wurtzite GaN, Ge$_\text{Ga}$-Va$_\text{N}$ associate, charge +1, spin 1/2, about C3v symmetry, nucleus: Ga with 3 N at 1.94 Å, 3.19 Å from the atom with the most spin, mean of 3 alike; PBEsol on HSE06 geometries; ⁶⁹Ga quadrupole coupling constant: 44.0 MHz; net unpaired spin inside the atomic Voronoi polyhedron: 0.085 electrons